Calculated properties

crystal & space group & case & theory & result \\
\hline
ScFeSiSe & C2/m, no. 12 & 2 + 2 superlattice & r2SCAN meta-GGA & mean Sc–neighbor distance (6 nearest neighbors) 2.741 Å; mean Fe–neighbor distance (6 nearest neighbors) 2.576 Å \\
ScInTeSe & Pm, no. 6 & 2 + 2 superlattice & r2SCAN meta-GGA & mean Sc–neighbor distance (6 nearest neighbors) 2.847 Å; mean In–neighbor distance (6 nearest neighbors) 3.392 Å \\